| formula | symmetry | functional | remark | electron effective mass m* [m_e] |
|---|---|---|---|---|
| Mg2Cd4SeSTe4 | #8 | MS-PBEl | - | 0.13 |
| FrAuSe | Cmcm | GGA-PBEsol | - | 0.22 |
| Ba3SnS4 | Pmm2 | GGA-PBEsol | - | 0.51 |
| Na2Ca2SbBi | #99 | HSE | doubtful | 0.41 |
| Ag2Hf2NbPO10 | #5 | r²SCAN | - | 0.51 |
| La2FeCoO6 | R-3 | HISS | doubtful | 0.92 |
| Na3Ba2CaP2Bi | #38 | MGGAC | doubtful | 0.45 |
| Cs4BiAsSb4 | Fmm2 | GGA-PBEsol | doubtful: the gap is so narrow that the bands may be inverted | 0.45 |
| BaW2S6 | #12 | HISS+SOC | doubtful | 0.74 |
| CsRbPdH4 | P-4n2 | GGA-PBEsol | - | 1.11 |
| Cu4Cd2SiGeS8 | Pm | PBEsol+D3(BJ) | - | 0.14 |
| ZrTeHI | #160 | DFT-LDA | - | 0.61 |
| InAl2P2As | #119 | r2SCAN+D4 | doubtful | 0.33 |
| Li3WO3F3 | #146 | HSE | doubtful | 4.85 |
| Hf4ZrS5Se5 | P3m1 | HSE06+D3(BJ) | - | 0.64 |
| SrYInSnO6 | R3 | GGA-PBEsol | - | 0.32 |
| LaAlS2 | #31 | GGA-PBEsol | doubtful | 0.95 |
| RbBrF2 | P63/mmc | AM05 | - | 1.19 |
| AgAl2S3I | #8 | mTASK | - | 0.34 |
| MgZnGeO4 | #36 | r²SCAN | - | 0.29 |
| CaClI | #12 | PBEsol+D3 | doubtful | 1.23 |
| Sr2PBr | #141 | DFT-LDA | - | 0.34 |
| Mg6HgO7 | Immm | GGA-PBEsol | - | 0.39 |
| LiTa3O8 | Cm | r²SCAN | doubtful | 2.37 |